Simulation summary

formula & symmetry & method & enthalpy of formation [eV per atom] \\
\hline
LaCdTl & P63/mmc & r²SCAN & -0.47 \\
CrF$_7$MgNa$_2$ weberite & - & r2SCAN+U & -3.29 \\
MgZn2-type BaNa$_2$ & - & r²SCAN & -0.02 \\
trigonal CGaMoV & No. 164 & r²SCAN & -0.35 \\
tetragonal CrMn$_2$Nb$_3$ & No. 123 & r²SCAN & 0.07 \\
orthorhombic CrCu$_2$RbS$_4$ & No. 40 & r²SCAN & -0.77 \\
orthorhombic NaCm(CO$_3$)$_2$ & No. 26 & r²SCAN & -2.22 \\
tetragonal AgMg$_2$S$_4$Tl & No. 121 & r²SCAN & -0.93 \\
Y3Ni2In4 & P-6 & r²SCAN & -0.59 \\
orthorhombic H$_3$Li$_4$MgN$_3$ & No. 44 & r²SCAN & -0.65 \\
SrY6OsBr12 & R-3 & r2SCAN+rVV10 & -1.87 \\
monoclinic ordered Rb$_{0.5}$K$_{1.5}$PdP & No. 6 & r2SCAN+rVV10 & -0.46 \\
rhombohedral NpPr$_3$Rb$_4$S$_8$ & No. 166 & r2SCAN+rVV10 & -2.07 \\
Sr3Co2Ge7 & Cmmm & r²SCAN & -0.31 \\
monoclinic FeSe$_5$Th$_2$ & No. 15 & r²SCAN & -1.60 \\
HgAl2GeI8 & C2/m & r2SCAN+rVV10 & -0.50 \\
orthorhombic CuRaSe$_3$Y & No. 63 & r2SCAN+rVV10 & -1.82 \\
CaPbSiO5 & C2/c & r²SCAN & -2.38 \\
monoclinic Cs$_2$NpO$_6$Sr$_2$ & No. 12 & r²SCAN & -2.79 \\
orthorhombic Al$_4$S$_7$Sn & No. 31 & r²SCAN & -1.13 \\
orthorhombic Nb$_5$PdRh$_6$ & No. 71 & r²SCAN & -0.44 \\
CsK2At3 & P-3m1 & r2SCAN+rVV10 & -1.51 \\
La3Au3In8 & C2/m & r²SCAN & -0.61 \\
monoclinic Au$_2$Ca$_8$Mg & No. 12 & r²SCAN & -0.34 \\